| Crystal | Space group | Case | Method | Remark | ΔEf [eV/atom] | experiment |
|---|---|---|---|---|---|---|
| cubic BiAlO3 | - | initial space group: Pm-3m | PBEsol | - | -2.15 | - |
| tetragonal ordered Sc0.5Al0.5YN2 | P-42m, tetragonal | - | PBEsol | doubtful: it includes the strain energy of another functional's geometry | -1.45 | - |
| trigonal Hf3V2Se10 | P-3m1, trigonal | - | LDA | doubtful: it includes the strain energy of another functional's geometry | -1.02 | - |
| SiO2 | P1 | - | PBEsol+D3(BJ) | doubtful: it includes the strain energy of another functional's geometry | -2.72 | SiO2 (phase not stated): formation enthalpy = -3.147 eV/atom (298 K) |
| tetragonal BaCuGaP2 | I-4m2, tetragonal | - | PBE | doubtful: it includes the strain energy of another functional's geometry | -0.57 | - |
| HfGeSi2O8 | C2 | - | PBE | doubtful: it includes the strain energy of another functional's geometry | -2.56 | - |
| monoclinic Ta3VO10 | Pm, monoclinic | - | WC | - | -2.84 | - |
| SiGe | P63/mmc | - | rVV10 | doubtful: it includes the strain energy of another functional's geometry | 0.43 | - |
| monoclinic Ge4Si5C5 | Cm, monoclinic | - | PBEsol | doubtful: it includes the strain energy of another functional's geometry | 0.45 | - |
| monoclinic ordered Si2.5Ge0.5P4 | Pm, monoclinic | - | PBEsol | - | 0.03 | - |
| rhombohedral Pt2CoPdSi8 | R-3m, rhombohedral | - | PBE | - | -0.38 | - |
| monoclinic ordered In0.5Ga0.5As | Cm, monoclinic | ordered Cm structure with 61% unlike-atom pairs | PW91 | doubtful: it includes the strain energy of another functional's geometry | -0.28 | - |
| orthorhombic BaPbZr2O6 | Amm2, orthorhombic | - | MACE-MPA-0+D3(BJ) (machine-learned potential) | - | -3.05 | - |
| monoclinic NiCu3Al8 | C2, monoclinic | - | SevenNet-0 (machine-learned potential) | - | -0.26 | - |
| LaCo3Ga2 | P6/mmm | - | PBE | - | -0.33 | - |
| Li2HfWO6 | C2 | - | PBE | - | -2.57 | - |
| 3C-germanium carbide | - | - | PBE+D3(BJ) | - | 0.35 | - |
| orthorhombic PbSnO3 (lead metastannate) | Amm2, orthorhombic | - | PBE | - | -1.38 | - |
| Sn2Re2S7Se | P3m1 | - | PBE | doubtful: it includes the strain energy of another functional's geometry | -0.05 | - |
| trigonal SnReS3Se | P3m1, trigonal | - | PBE | doubtful: it includes the strain energy of another functional's geometry | -0.12 | - |
| CsRb2Co2F9 | P63/mmc | - | PBE+U | - | -2.62 | - |
| CuNb | Cmcm | - | PBE | doubtful: it includes the strain energy of another functional's geometry | 0.08 | - |
| monoclinic CoNi3Ge2Si2 | Pm, monoclinic | - | PET-OMat-S (machine-learned potential) | - | -0.39 | - |
| trigonal SnSi5C3Ge3 | P3m1, trigonal | - | optB88-vdW | doubtful: it includes the strain energy of another functional's geometry | 0.18 | - |
| rhombohedral SnGe2N4 | R3m, rhombohedral | - | PBE | doubtful: it includes the strain energy of another functional's geometry | 0.20 | - |
| monoclinic LaLuS3 | C2/m, monoclinic | - | r2SCAN+D3(BJ) | doubtful: it includes the strain energy of another functional's geometry | -2.37 | - |
| rhombohedral GdGaO3 (gadolinium orthogallate) | R3c, rhombohedral | - | SevenNet-l3i5 (machine-learned potential) | - | -2.62 | - |
| rhombohedral GeBi2S4 | R-3m, rhombohedral | - | PET-MAD-S 1.6 (machine-learned potential) | doubtful: it includes the strain energy of another functional's geometry | -0.05 | - |
| orthorhombic Sm2S3 (samarium(III) sulfide) | Pnma, orthorhombic | - | PET-OMat-S (machine-learned potential) | - | -2.09 | Sm2S3 (phase not stated): formation enthalpy = -1058 kJ/mol (298.15 K) |
| rhombohedral Sn2C3 | R-3m, rhombohedral | - | LDA | doubtful: it includes the strain energy of another functional's geometry | 1.18 | - |
| tetragonal LiLaSb2O7 | I-4m2, tetragonal | - | PBEsol | - | -1.94 | - |
| PbRu2HfO6 | P4/mmm | - | PBEsol | - | -1.23 | - |